DFT results

[r2SCAN] ScPd5Al in P4/mmm: E_form = -0.78 eV atom⁻¹
[r2SCAN] YRuAl in Pbcm: interband ε2 at 0.5 eV = 52, interband ε2 at 0.75 eV = 35, interband ε2 at 1 eV = 34, interband ε2 at 1.25 eV = 32, interband ε2 at 1.5 eV = 26, interband ε2 at 2 eV = 19
[r2SCAN] MgAu₃Al in Pmmm: calculated band gap = 0.00 eV
[r2SCAN] SrCa₁₂ in I4/mmm (remark: metallic, and in good metals electrons carry most of the heat): K/μ = 2.13, speed of longitudinal sound waves = 4.07 km s⁻¹, transverse elastic wave velocity vt = 2.19 km s⁻¹, average acoustic velocity = 2.44 km s⁻¹, Debye temperature θD = 203 K, minimum lattice thermal conductivity = 0.36 W/(m·K)
[r2SCAN] Ti₄C₂AsSe in P6̄m2: electron occupation of the 4p subshell per arsenic atom = 3.7, normalized first moment of the occupied As 4p projected density of states about EF = -3.20 eV, electron occupation of the 4p subshell per selenium atom = 4.6, normalized first moment of the occupied Se 4p projected density of states about EF = -4.63 eV
[r2SCAN] Ba₂Zn₂Al in C2/m: bare intraband plasma frequency ħω_p = 2.56 eV, smallest principal value of unscreened ħω_p = 1.60 eV, energy of the lowest plasmon mode = 9.40 eV, localised surface plasmon Q factor (−ε1/ε2) for 633 nm light = 0.23, solar energy absorption of an opaque layer = 45 %, daylight transmittance of a 10 nm film = 36 %
[r2SCAN] Li₃PrAs₂ in P3̄m1: DOS effective mass md* of the conduction band = 0.84 m_0, effective DOS Nc (T = 300 K) = 1.9e+19 per cm³, energy offset of the second conduction band from the first = 2.31 eV, hole effective mass = 0.33 m_0, mdh* = 0.54 m_0, effective DOS Nv (T = 300 K) = 9.8e+18 per cm³
[r2SCAN] La₂Zn₃Ga₄Al in P4̄m2: 400–700 nm absorption cross section per volume of a sphere in water in the small-particle limit = 11 μm²/μm³, 700–1350 nm absorption cross section per volume of a sphere in water in the small-particle limit = 4.8 μm²/μm³